1. beta-WP2, applied [001]–[100] shear of +6.75%: r2SCAN meta-GGA ⟨d_NN⟩ 2.245 Å, smallest first-neighbour distance of phosphorus 2.152 Å, distance from phosphorus to the furthest atom in its first coordination sphere 2.152 Å
2. AuCuS (space group Cmcm), on the lattice of AgCuS: r2SCAN meta-GGA ⟨d_NN⟩ 2.294 Å, mean Au-site bond distance (CN = 2) 2.356 Å
3. Na2LiFeH6 (space group P-3m1, trigonal), 120° magnetic spiral: DFT (PBEsol) ⟨d_NN⟩ 1.783 Å
4. LaTeO (space group Cmce, orthorhombic), +1.5% biaxial strain in (001), no Poisson relaxation: r2SCAN meta-GGA ⟨d_NN⟩ 2.565 Å, smallest first-neighbour distance of oxygen 2.446 Å, distance from oxygen to the furthest atom in its first coordination sphere 2.547 Å
5. VMoCu14 (space group Imm2), on the lattice of VMoNi14: r2SCAN meta-GGA ⟨d_NN⟩ 2.454 Å, mean Cu-site bond distance (CN = 12) 2.482 Å
6. TiW3C2N2 (space group P3m1, trigonal), at the lattice parameters of CrW3C2N2: r2SCAN meta-GGA ⟨d_NN⟩ 2.134 Å, mean Ti-site bond distance (CN = 6) 2.150 Å
7. PbGeSi4N8 (space group I-4), +4.5% shear strain between [100] and [001]: HSE06 hybrid DFT ⟨d_NN⟩ 1.761 Å, smallest first-neighbour distance of germanium 1.874 Å, distance from germanium to the furthest atom in its first coordination sphere 1.919 Å
8. Mn3ZnGe2 (space group P6/mmm, hexagonal), at the lattice parameters of Mn3SnGe2: DFT (PBEsol) ⟨d_NN⟩ 2.494 Å, mean Zn-site bond distance (CN = 6) 2.612 Å
9. Y3Ru2Zn4 (space group C2/m), +3% biaxial strain in the (001) plane, other dimensions held: r2SCAN meta-GGA ⟨d_NN⟩ 2.705 Å, smallest first-neighbour distance of yttrium 2.917 Å, distance from yttrium to the furthest atom in its first coordination sphere 3.875 Å
10. Ba2Pt6Si (space group C2/m), on the lattice of Ca2Pt6Si: DFT (PBEsol) ⟨d_NN⟩ 2.549 Å, mean Ba-site bond distance (CN = 17) 3.229 Å
11. C7H6As2 (space group P21, monoclinic), at the lattice parameters of C7H6P2: HSE06+D3 ⟨d_NN⟩ 1.231 Å, As-site bond distance averaged over the first neighbor shell 1.659 Å
12. Ir4Ni3Ag (space group P-4m2), on the lattice of Co4Ni3Ag: r2SCAN meta-GGA ⟨d_NN⟩ 2.510 Å, mean Ir-site bond distance (CN = 12) 2.538 Å
13. PdAu3Sn6 (space group P3m1, trigonal), -2.4% biaxial strain in (0001), no Poisson relaxation: r2SCAN meta-GGA ⟨d_NN⟩ 2.763 Å, smallest first-neighbour distance of palladium 2.698 Å, distance from palladium to the furthest atom in its first coordination sphere 2.864 Å
14. Zr3Pd2Cu (space group Cmmm, orthorhombic), at the lattice parameters of Zr3Co2Cu: r2SCAN meta-GGA ⟨d_NN⟩ 2.729 Å, mean Pd-site bond distance (CN = 8) 2.786 Å
15. Ti3SiB (space group Cmcm), on the lattice of Ti3SiC: r2SCAN meta-GGA ⟨d_NN⟩ 2.229 Å, mean B-site bond distance (CN = 6) 2.146 Å
16. WMoO6 (space group R3m), -1.5% biaxial strain in the (0001) plane, other dimensions held: HSE06 hybrid DFT ⟨d_NN⟩ 1.761 Å, smallest first-neighbour distance of molybdenum 1.751 Å, distance from molybdenum to the furthest atom in its first coordination sphere 1.751 Å
17. HgSn3TeSe3 (space group Amm2), on the lattice of PbSn3TeSe3: r2SCAN meta-GGA ⟨d_NN⟩ 2.931 Å, mean Hg-site bond distance (CN = 6) 3.124 Å
18. C2H6N4Se2 (space group P21/c, monoclinic), +1.5% biaxial strain in (001), no Poisson relaxation: r2SCAN+D3(BJ) ⟨d_NN⟩ 1.184 Å, smallest first-neighbour distance of carbon 1.314 Å, distance from carbon to the furthest atom in its first coordination sphere 1.485 Å
19. NaLaZr2O6 (space group R3, rhombohedral), -2.25% strain along [1-100], no Poisson relaxation: HSE06 hybrid DFT ⟨d_NN⟩ 2.113 Å, smallest first-neighbour distance of zirconium 2.030 Å, distance from zirconium to the furthest atom in its first coordination sphere 2.146 Å
20. ReRuFeAl (space group F-43m, cubic), at the lattice parameters of MnRuFeAl: DFT (PBEsol) ⟨d_NN⟩ 2.499 Å, mean Re-site bond distance (CN = 8) 2.499 Å
21. Y3Rh2ZnAu2 (space group Ama2, orthorhombic), applied [100]–[001] shear of +4.5%: r2SCAN meta-GGA ⟨d_NN⟩ 2.722 Å, smallest first-neighbour distance of gold 2.751 Å, distance from gold to the furthest atom in its first coordination sphere 3.266 Å
22. Cr2AuSe4 (space group Fd-3m, cubic), spin arrangement: tetrahedral: DFT (PBEsol) ⟨d_NN⟩ 2.492 Å
23. Zr5RuFe4 (space group P4/mmm, tetragonal), at the lattice parameters of Ti5RuFe4: DFT (PBEsol) ⟨d_NN⟩ 2.541 Å, Zr-site bond distance averaged over the first neighbor shell 2.646 Å
24. Cu6SnMoS8 (space group F-43m), +1.8% shear strain between [110] and [001]: HSE06 hybrid DFT ⟨d_NN⟩ 2.300 Å, smallest first-neighbour distance of copper 2.319 Å, distance from copper to the furthest atom in its first coordination sphere 2.331 Å